Simulation summary

Task: estimate the TPSS result for Pb2SSe (space group P4/mmm) (+1% uniaxial strain along [001]).
Answer: volume 28.3 Å³ per atom

Q: What does PET-MAD-S 1.6 (machine-learned potential) give for Ge₇Si₂Sn (space group R3m)?
A: The lowest optical phonon at the zone centre (negative if imaginary) is 39.93 cm⁻¹.

Task: estimate the rev-vdW-DF2 result for B4N3P (space group P-6m2).
Answer: lowest optical phonon at the zone centre (negative if imaginary) -477.9 cm⁻¹

Q: What does MACE-MPA-0 (machine-learned potential) give for HfVO4 (space group R-3m)?
A: The shear modulus (Hill average) is 89.28 GPa, the Young's modulus (Hill average) is 240.3 GPa, the elastic constant C11 is 390.6 GPa, the elastic constant C12 is 188.5 GPa, the elastic constant C13 is 214.0 GPa and the elastic constant C33 is 330.5 GPa.